Computed values

At the HSE level, ZnCdC2N4 in #166 (2/2 superlattice) shows an onset energy of strong light absorption (abs. coeff. 10/μm) of 5.212 eV, a reflectance at 589 nm of 12.50 %, a refractive index n (λ = 589 nm) of 2.094, a k (589 nm) of 0.000, a refractive index n (λ = 193 nm) of 2.171 and a k (193 nm) of 1.315.

According to rSCAN, LaYAl2O6 in #123 (1/1 superlattice) has an onset energy of strong light absorption (abs. coeff. 10/μm) of 5.172 eV, a reflectance at 589 nm of 12.79 %, a refractive index n (λ = 589 nm) of 2.113, a k (589 nm) of 0.000, a refractive index n (λ = 193 nm) of 2.475 and a k (193 nm) of 0.793.

At the r²SCAN level, CdCN2 in #166 shows an onset energy of strong light absorption (abs. coeff. 10/μm) of 4.375 eV, a reflectance at 589 nm of 13.30 %, a refractive index n (λ = 589 nm) of 2.148, a k (589 nm) of 0.000, a refractive index n (λ = 193 nm) of 1.927 and a k (193 nm) of 1.215.

According to HSE, SrZnPF in #129 has an onset energy of strong light absorption (abs. coeff. 10/μm) of 3.574 eV, a reflectance at 589 nm of 20.59 %, a refractive index n (λ = 589 nm) of 2.661, a k (589 nm) of 0.001, a refractive index n (λ = 193 nm) of 1.329 and a k (193 nm) of 2.693.